Calculated properties

ScAuCdAl in F4̄3m
functional: PBEsol+SOC
N(E) within ~0.2 eV of E_F: 0.343 states/eV per atom
⟨v_F⟩: 6.959 10⁵ m/s

WMoCo₃Ru₃ in P6̄m2, 20 GPa
functional: LAK
N(E) within ~0.2 eV of E_F: 0.567 states/eV per atom

WMoN2 in Imm2, +1.6% biaxial strain in the (010) plane
functional: r2SCAN meta-GGA
N(E) within ~0.2 eV of E_F: 0.397 states/eV per atom
strain energy: 8.695 meV atom⁻¹
⟨σ_∥⟩ (tension positive): 8.829 GPa

TiTaMo₆ in P4/mmm, +2% [100] uniaxial strain
functional: SCAN
N(E) within ~0.2 eV of E_F: 0.549 states/eV per atom

Pt₆GaAs in P4/mmm
functional: PW91
N(E) within ~0.2 eV of E_F: 0.702 states/eV per atom

La8Te in P-62m, +1.5% shear strain between [11-20] and [1-100]
functional: DFT (PBEsol)
N(E) within ~0.2 eV of E_F: 1.490 states/eV per atom
strain energy: 0.306 meV atom⁻¹
shear component of the stress tensor: 0.190 GPa

Mn₃Se₂ in P4mm
functional: DFT (PBEsol)
N(E) within ~0.2 eV of E_F: 0.764 states/eV per atom
spin polarisation near the Fermi level: -30.06 %
maximum spin magnetic moment on a single atom: 2.490 Bohr magnetons

CoNi3Ge4 in Pm, -1% uniaxial strain along [001]
functional: DFT (PBE)
N(E) within ~0.2 eV of E_F: 0.340 states/eV per atom

LaCu₂Ge₂ in I4/mmm
functional: DFT-LDA
N(E) within ~0.2 eV of E_F: 0.289 states/eV per atom

NiCoAl2 in P4/mmm, on the lattice of RuCoAl2
functional: DFT (PBE)
N(E) within ~0.2 eV of E_F: 0.467 states/eV per atom
⟨v_F⟩: 4.969 10⁵ m/s
spin polarisation near the Fermi level: 17.26 %
maximum spin magnetic moment on a single atom: 0.603 Bohr magnetons

WC-type niobium nitride, -1% [0001] uniaxial strain
functional: TPSS
N(E) within ~0.2 eV of E_F: 0.113 states/eV per atom

CaFe₂HfO₆ in R32, 6 GPa
functional: r2SCAN meta-GGA
N(E) within ~0.2 eV of E_F: 0.211 states/eV per atom
spin polarisation near the Fermi level: -37.01 %
maximum spin magnetic moment on a single atom: 2.750 Bohr magnetons

WSiC₂ in P4̄m2
functional: DFT (PBE)
N(E) within ~0.2 eV of E_F: 0.680 states/eV per atom
⟨v_F⟩: 4.041 10⁵ m/s

IrCu2Al6 in P2/m
functional: DFT-LDA
N(E) within ~0.2 eV of E_F: 0.334 states/eV per atom

ReSSe, freestanding sheet, at the lattice parameters of WSSe
functional: DFT-LDA
N(E) within ~0.2 eV of E_F: 1.042 states/eV per atom

RuCoNi in P21/m
functional: SCAN
N(E) within ~0.2 eV of E_F: 1.001 states/eV per atom
spin polarisation near the Fermi level: -9.50 %
maximum spin magnetic moment on a single atom: 1.757 Bohr magnetons